Computed values

hexagonal MoNbTe4 (P-6m2), neutral niobium vacancy, 24-atom simulation cell, with respect to the elemental phases
functional: MACE-MPA-0 (machine-learned potential)
remark: doubtful: it includes the strain energy of another functional's geometry
formation energy E_f: 2.61 eV

trigonal YScGaN3 (P3m1), neutral yttrium on the gallium site, 24-atom simulation cell, with respect to the elemental phases
functional: PBE
formation energy E_f: -2.53 eV

trigonal ordered Mg0.5Zn0.5O (P3m1), neutral oxygen vacancy (site 2 of 8), 48-atom simulation cell, with respect to the elemental phases
functional: PBE
remark: doubtful: it includes the strain energy of another functional's geometry
formation energy E_f: 3.35 eV

cubic ordered Ge0.125Si0.875 (P-43m), neutral germanium interstitial, Ge-rich case, periodic cell with 32 atoms
functional: PET-OMAD-S (machine-learned potential)
formation energy E_f: 3.47 eV

L10 PtFe, neutral hydrogen interstitial, Pt-rich case, periodic cell with 32 atoms
functional: MACE-MPA-0 (machine-learned potential)
remark: not the ground state
formation energy E_f: 0.26 eV

willemite-II silicon nitride, neutral lithium interstitial, 28-atom simulation cell, with respect to the elemental phases
functional: revPBE
remark: doubtful: it includes the strain energy of another functional's geometry
formation energy E_f: 4.90 eV

orthorhombic HfZr2TiO8 (Cmm2), neutral oxygen vacancy (site 2 of 4), 24-atom simulation cell, with respect to the elemental phases
functional: r²SCAN
formation energy E_f: 6.94 eV

rhombohedral Sn4C3Ge (R3m), neutral tin on the germanium site, 32-atom simulation cell, with respect to the elemental phases
functional: r²SCAN
formation energy E_f: 1.09 eV

AlGaF6 (R-3), neutral Ga interstitial, 32-atom cell, from the pure elements
functional: WC
remark: doubtful: it includes the strain energy of another functional's geometry
formation energy E_f: 3.94 eV

rhombohedral ZrSiC2 (R3m), neutral carbon on the silicon site, 28-atom simulation cell, with respect to the elemental phases
functional: PBEsol
formation energy E_f: 4.98 eV

orthorhombic platinum silicide (Pnma), neutral platinum vacancy, Si-rich case, periodic cell with 32 atoms
functional: optB88-vdW
remark: doubtful: it includes the strain energy of another functional's geometry
formation energy E_f: -0.01 eV

rhombohedral Zn2SnGeO6 (R3), neutral tin on the germanium site, 40-atom simulation cell, with respect to the elemental phases
functional: PBE+D3(BJ)
remark: doubtful: it includes the strain energy of another functional's geometry
formation energy E_f: -0.22 eV

cubic Zr4Co4BiSb3 (P-43m), neutral zirconium on the cobalt site, 24-atom simulation cell, with respect to the elemental phases
functional: PET-OMat-S (machine-learned potential)
formation energy E_f: 5.46 eV

2H-PbI2 (P-3m1), neutral Cu interstitial, under -3% of biaxial strain in the (0001) plane, 27-atom cell, Pb-rich
functional: MACE-MPA-0 (machine-learned potential)
remark: doubtful: it includes the strain energy of another functional's geometry
formation energy E_f: 1.26 eV

NbTiS4 (P-6m2), neutral S vacancy (next to 3 Ti), 24-atom cell, from the pure elements
functional: LDA
remark: doubtful: it includes the strain energy of another functional's geometry
formation energy E_f: 1.35 eV

HfTiN2 (P2/m), neutral Ti vacancy (site 1 of 2), 24-atom cell, from the pure elements
functional: SevenNet-0 (machine-learned potential)
formation energy E_f: 3.03 eV

tetragonal BaAg2O2 (I4_1/amd), neutral silver interstitial, 30-atom simulation cell, with respect to the elemental phases
functional: PBEsol+D3(BJ)
remark: doubtful: it includes the strain energy of another functional's geometry
formation energy E_f: 1.85 eV

tetragonal ordered Sn0.125Si0.875 (P-4m2), neutral silicon vacancy (site 3 of 4), Si-rich case, periodic cell with 32 atoms
functional: optB86b-vdW
remark: doubtful: it includes the strain energy of another functional's geometry
formation energy E_f: 3.40 eV

trigonal ZrNb3C2N2 (P3m1), neutral nitrogen vacancy (next to 6 Nb), 32-atom simulation cell, with respect to the elemental phases
functional: PET-MAD-S 1.6 (machine-learned potential)
formation energy E_f: 2.30 eV

trigonal LiAg2 (P-3m1), neutral silver vacancy, Li-rich case, periodic cell with 27 atoms
functional: MACE-MPA-0 (machine-learned potential)
formation energy E_f: 0.68 eV

rhombohedral antimony (R-3m), neutral carbon interstitial, 32-atom simulation cell, with respect to the elemental phases
functional: PBEsol
remark: doubtful: it includes the strain energy of another functional's geometry
formation energy E_f: 3.48 eV

trigonal TiSnS2Te2 (P3m1), neutral tellurium on the sulfur site (next to 3 Sn), 24-atom simulation cell, with respect to the elemental phases
functional: PET-OMat-S (machine-learned potential)
remark: doubtful: it includes the strain energy of another functional's geometry
formation energy E_f: 0.56 eV

monoclinic ordered Hf0.5Ti0.5O2 (Pc), neutral oxygen vacancy (next to 2 Hf and 2 Ti), 24-atom simulation cell, with respect to the elemental phases
functional: SevenNet-0 (machine-learned potential)
remark: doubtful: it relaxed to a cell whose proportions differ from the given one's by over 8%
formation energy E_f: 5.87 eV

CdMg3S3Te (P3m1), neutral Cd-on-Mg antisite (next to 1 S and 3 Te), 32-atom cell, from the pure elements
functional: PET-MAD-S 1.6 (machine-learned potential)
formation energy E_f: 1.26 eV

hexagonal Zr2TaNbN4 (P-6m2), neutral carbon interstitial, 32-atom simulation cell, with respect to the elemental phases
functional: PBE
formation energy E_f: 4.75 eV

rhombohedral GaAlO3 (R32), neutral aluminum vacancy, 40-atom simulation cell, with respect to the elemental phases
functional: SevenNet-0 (machine-learned potential)
formation energy E_f: 11.46 eV

monoclinic manganese molybdate (P2/c), neutral manganese on the molybdenum site, 24-atom simulation cell, with respect to the elemental phases
functional: LDA
remark: not the ground state; doubtful
formation energy E_f: 1.58 eV

trigonal ordered Ga0.5Al0.5N (P3m1), neutral hydrogen interstitial, 36-atom simulation cell, with respect to the elemental phases
functional: PET-OMat-S (machine-learned potential)
formation energy E_f: 1.92 eV

trigonal Hf4ZrSe9Te (P3m1), neutral copper interstitial, 45-atom simulation cell, with respect to the elemental phases
functional: PBE+D3(BJ)
formation energy E_f: 0.42 eV

TaN (P-62m), neutral Ta vacancy (6-fold site), 36-atom cell, Ta-rich
functional: PBEsol
formation energy E_f: 4.04 eV

HfZrO4 (P-4m2), neutral O vacancy (next to 2 Hf), 24-atom cell, from the pure elements
functional: SevenNet-0 (machine-learned potential)
formation energy E_f: 6.48 eV

MgZn5O6 (P3m1), neutral Zn vacancy (site 2 of 5), 36-atom cell, from the pure elements
functional: PBEsol
formation energy E_f: 5.49 eV